Calculated properties

tetragonal Ta2VBi (P4/mmm) by r2SCAN+rVV10 -> theoretical density 12.79 g/cm3, formation energy with respect to competing phases 36 meV/atom, E_coh per atom 6.06 eV per atom, total DOS at the Fermi energy 0.71 per eV per atom
orthorhombic ThMnAl (Imma) by r2SCAN meta-GGA -> theoretical density 8.32 g/cm3, formation energy with respect to competing phases -18 meV/atom, E_coh per atom 4.55 eV per atom, total DOS at the Fermi energy 0.87 per eV per atom
CoAlO3 (R-3) by r2SCAN+U -> theoretical density 5.21 g/cm3, formation energy with respect to competing phases 48 meV/atom
orthorhombic InHf3N5 (Cmcm) by r2SCAN meta-GGA -> theoretical density 10.97 g/cm3, formation energy with respect to competing phases 93 meV/atom, E_coh per atom 6.43 eV per atom
monoclinic ZnSbCl7 (P21/c) by r2SCAN+rVV10 -> theoretical density 3.05 g/cm3, formation energy with respect to competing phases 7 meV/atom, E_coh per atom 2.59 eV per atom
hexagonal Ba2ThGeO6 (P63/mmc) by r2SCAN meta-GGA -> theoretical density 7.09 g/cm3, E_coh per atom 6.11 eV per atom
triclinic BiMoSbSe5 (P1) by r2SCAN+rVV10 -> theoretical density 6.44 g/cm3, formation energy with respect to competing phases 71 meV/atom, E_coh per atom 3.55 eV per atom
monoclinic ScNbOSe3 (C2/m) by r2SCAN+rVV10 -> theoretical density 5.97 g/cm3, formation energy with respect to competing phases 76 meV/atom, E_coh per atom 5.47 eV per atom, total DOS at the Fermi energy 0.04 per eV per atom
triclinic AgGaSiO5 (P1) by r2SCAN meta-GGA -> theoretical density 4.43 g/cm3, formation energy with respect to competing phases 76 meV/atom, E_coh per atom 4.84 eV per atom, total DOS at the Fermi energy 0.10 per eV per atom
cubic TaRu3B (Pm-3m) by r2SCAN meta-GGA -> theoretical density 12.45 g/cm3, formation energy with respect to competing phases 92 meV/atom, E_coh per atom 6.95 eV per atom, total DOS at the Fermi energy 0.25 per eV per atom
CsTi3Bi3 (Immm) by r2SCAN meta-GGA -> theoretical density 5.87 g/cm3, formation energy with respect to competing phases 159 meV/atom, E_coh per atom 3.28 eV per atom, total DOS at the Fermi energy 0.47 per eV per atom
orthorhombic Sr2CoSe4 (Pnma) by r2SCAN meta-GGA -> theoretical density 5.02 g/cm3, formation energy with respect to competing phases 208 meV/atom, E_coh per atom 3.93 eV per atom, total DOS at the Fermi energy 0.32 per eV per atom
cubic Rb2HfIrO6 (Fm-3m) by r2SCAN meta-GGA -> theoretical density 8.02 g/cm3, formation energy with respect to competing phases 27 meV/atom, E_coh per atom 5.20 eV per atom
tetragonal Mn2IrO6 (P-421m) by r2SCAN+U -> theoretical density 7.56 g/cm3, formation energy with respect to competing phases 6 meV/atom, total DOS at the Fermi energy 0.19 per eV per atom
hexagonal Au3SeF (P63/mmc) by r2SCAN+rVV10 -> theoretical density 11.73 g/cm3, formation energy with respect to competing phases 281 meV/atom, E_coh per atom 3.21 eV per atom, total DOS at the Fermi energy 0.18 per eV per atom
triclinic Cu2Ge2MoTe5 (P-1) by r2SCAN+rVV10 -> theoretical density 6.68 g/cm3, formation energy with respect to competing phases 137 meV/atom, E_coh per atom 3.51 eV per atom, total DOS at the Fermi energy 0.37 per eV per atom